First-principles data

Calculations on monoclinic LiTlCl4 (C2/m) with HSE06+D3 yield a volume of 24.7 Å³/atom.